DFT results

At the WC level, tetragonal iron nickel zinc nitride Fe2NiZnN [P4/mmm, No. 123] (remark: doubtful: it includes the strain energy of another functional's geometry) shows a formation energy of -0.3 eV/atom.
According to HSE06+D3(BJ), SbSeCl [C2] (remark: doubtful: it includes the strain energy of another functional's geometry) has an energy relative to the P21/m order of 85.64 meV/atom.